(101)-oriented alpha-cristobalite SiO₂ with 4.9 Q3 Si-OH surface sites per nm², band of the Si-O stretch of OH bonded to Si (mixed with the bend of OH bonded to Si; motion of the slab's own bonds; the lower in wavenumber of 2 such; 3 modes per cell) at the reacting site before the step Al-O-H* + HfCl4 → Al-O-HfCl3* + HCl (earlier: AlMe3 monomer binds at O-H and loses Me as CH4, then H2O replaces the grafted group's Me with OH, releasing CH4 (twice)), 1.6 nm² cell | rev-vdW-DF2 | bond length averaged over the stretching bonds: 1.646 Å